First-principles data

ZnAl<sub>2</sub>SnO<sub>6</sub> (R3), neutral oxygen vacancy defect (Vac<sub>O</sub>) (site 1 of 2), relative to the pure elements, supercell of 40 atoms by hybrid DFT (HSE06) (remark: doubtful: it includes the strain energy of another functional's geometry) => defect formation energy 5.53 eV
Cs<sub>2</sub>RbInI<sub>4</sub> (P2/m), indium-site magnesium (Mg<sub>In</sub>), 1-in-4 replacement by HISS => calculated widest gap near the Fermi level 2.205 eV, calculated gap between filled and empty levels 1.362 eV, net spin moment of the cell 1 μB, largest spin moment on one atom 0.595 μB
Sr3Mg2 (P4/mmm), (110) surface, 11.8 Å film by HISS => density of states within about 0.2 eV of the Fermi level 0.898 states/eV per atom
HfV<sub>3</sub>O<sub>8</sub> (Cm), neutral vanadium vacancy defect (Va<sub>V</sub>) (site 1 of 3), 36-site supercell by HSE12s => net spin moment of the cell 4 μB, largest spin moment on one atom 0.852 μB
Mg<sub>5</sub>InGa<sub>2</sub> (C222) by DFT (PBEsol) => mean distance from Mg to its 12 nearest neighbours 3.072 Å
CaSb2O4 (C2/m), neutral Li interstitial, 28-atom cell by DFT (r2SCAN) => net spin moment of the cell 1 μB, largest spin moment on one atom 0.069 μB
FrRb2TaTe4 (I-42m), neutral Rb vacancy, 32-atom cell, from the pure elements by hybrid DFT (HSE06) (remark: doubtful: it includes the strain energy of another functional's geometry) => defect formation energy 3.08 eV
(101) Au<sub>2</sub>In surface (I4/mcm), thickness t = 13.6 Å by DFT (r2SCAN) (remark: doubtful) => density of states within about 0.2 eV of the Fermi level 0.308 states/eV per atom